Calculated properties

I-adsorbed Au(100) (θ = 11.9 I/nm², initially adsorbate-free surface), reaction HI(g) → I(surface) + 1/2 H2(g), 1.34 nm² cell | rev-vdW-DF2//r2SCAN+rVV10 (remark: r2SCAN+rVV10 missed its lab check; a lower structure may exist; a rebuilt layer, which a real surface needn't reach) | mean reaction energy (from zero up to this coverage): -0.74 eV
Si(100) 2×1 with both atoms of every dimer bearing one Br, and F in place of 5.1 Br per nm², reaction Br(surface) + 1/2 F2(g) → F(surface) + 1/2 Br2(g), 1.18 nm² cell | r2SCAN+rVV10 (remark: this method missed its lab check on metals) | mean reaction energy (from zero up to this coverage): -2.42 eV
Cl adsorbed on clean GaN(10-10), coverage 4.1 nm⁻², reaction 1/2 Cl2(g) → Cl(surface), 0.99 nm² cell | (RPA+rSE)@PBEsol//r2SCAN+rVV10 (remark: not checked against measurements) | mean reaction energy (from zero up to this coverage): -1.51 eV
initially bare Mo(211), after adsorbing 4.1 S per nm², reaction 1/2 S2(g) → S(surface), 0.97 nm² cell | RPBE//r2SCAN+rVV10 (remark: r2SCAN+rVV10 missed its lab check; r2SCAN+rVV10's magnetism here may be an artefact) | mean reaction energy (from zero up to this coverage): -3.10 eV | mean reaction energy (from 2.1 per nm² up to this coverage): -3.13 eV
initially bare Ru(10-10), after adsorbing 4.4 I per nm², reaction HI(g) → I(surface) + 1/2 H2(g), 0.92 nm² cell | r2SCAN+rVV10 (remark: this method missed its lab check; r2SCAN+rVV10's magnetism here may be an artefact) | mean reaction energy (from zero up to this coverage): -2.62 eV
rearranged form of amorphous Al2O3 with OH, after replacing 5.4 OH per nm² by Cl, reaction OH(surface) + HCl(g) → Cl(surface) + H2O(g), 1.11 nm² cell | r2SCAN+rVV10 (remark: not checked against measurements; a rebuilt layer, which a real surface needn't reach; one patch of a glass that a learned potential made) | mean reaction energy (from 3.6 per nm² up to this coverage): 0.43 eV
initially bare CoSi2(111), ending in a Si-Co-Si trilayer, after adsorbing 12.8 Br per nm², reaction Br(g) → Br(surface), 1.10 nm² cell | rev-vdW-DF2//r2SCAN+rVV10 (remark: not checked against measurements; a rebuilt layer, which a real surface needn't reach) | mean reaction energy (from zero up to this coverage): -2.56 eV
F-adsorbed Ag(100) (θ = 3.0 F/nm², initially adsorbate-free surface), reaction F(g) → F(surface), 1.33 nm² cell | RPBE//r2SCAN+rVV10 (remark: r2SCAN+rVV10 missed its lab check) | mean reaction energy (from zero up to this coverage): -3.31 eV
initially bare diamond(100), with symmetric dimers (2×1), after adsorbing 15.8 Cl per nm², reaction Cl(g) → Cl(surface), 1.01 nm² cell | HSE06//r2SCAN+rVV10 (remark: r2SCAN+rVV10 missed its lab check on metals; a rebuilt layer, which a real surface needn't reach; r2SCAN+rVV10's magnetism here may be an artefact) | mean reaction energy (from zero up to this coverage): -2.05 eV
Cl-adsorbed Ta(110) (θ = 1.1 Cl/nm², initially adsorbate-free surface), reaction HCl(g) → Cl(surface) + 1/2 H2(g), 0.92 nm² cell | rev-vdW-DF2//r2SCAN+rVV10 (remark: r2SCAN+rVV10 missed its lab check) | mean reaction energy (from zero up to this coverage): -2.50 eV
initially bare α-MoO3(010), after replacing 3.1 O per nm² by S, reaction O(surface) + H2S(g) → S(surface) + H2O(g), 1.29 nm² cell | (RPA+rSE)@PBEsol//r2SCAN+rVV10 (remark: not checked against measurements; rSE may overbind here; the slab may be too thin) | mean reaction energy (from zero up to this coverage): -0.01 eV
initially bare 4H-SiC(11-20) after adsorption of 7.5 S per nm², reaction S(g) → S(surface), 1.07 nm² cell | rev-vdW-DF2//r2SCAN+rVV10 (remark: r2SCAN+rVV10 missed its lab check on metals) | mean reaction energy (from zero up to this coverage): -4.71 eV
Cl-adsorbed Rh(111) (θ = 16.1 Cl/nm², initially adsorbate-free surface), reaction 1/2 Cl2(g) → Cl(surface), 0.75 nm² cell | rev-vdW-DF2//r2SCAN+rVV10 (remark: r2SCAN+rVV10 missed its lab check; a rebuilt layer, which a real surface needn't reach; r2SCAN+rVV10's magnetism here may be an artefact) | mean reaction energy (from zero up to this coverage): -1.20 eV | mean reaction energy (from 12.1 per nm² up to this coverage): -0.62 eV
rutile SnO2(110) hydroxylated with 4.7 terminal + 4.7 bridging OH nm⁻², with 4.7 OH nm⁻² exchanged for Br, reaction OH(surface) + HBr(g) → Br(surface) + H2O(g), 1.29 nm² cell | r2SCAN+rVV10 (remark: not checked against measurements; sensitive to the slab's thickness) | mean reaction energy (from zero up to this coverage): -0.28 eV | mean reaction energy (from 2.3 per nm² up to this coverage): -0.12 eV
initially bare ZrN(100), after adsorbing 9.5 H per nm², reaction 1/2 H2(g) → H(surface), 0.84 nm² cell | RPBE//r2SCAN+rVV10 (remark: not checked against measurements) | mean reaction energy (from zero up to this coverage): 0.11 eV | mean reaction energy (from 7.2 per nm² up to this coverage): 0.03 eV
partially Cl-substituted Ge(100)-(2×1) with one OH and one H per dimer and all OH on the same side of the row, 1.6 OH nm⁻² exchanged for Cl, reaction OH(surface) + HCl(g) → Cl(surface) + H2O(g), 1.28 nm² cell | (RPA+rSE)@PBEsol//r2SCAN+rVV10 (remark: r2SCAN+rVV10 missed its lab check on metals) | mean reaction energy (from zero up to this coverage): -0.52 eV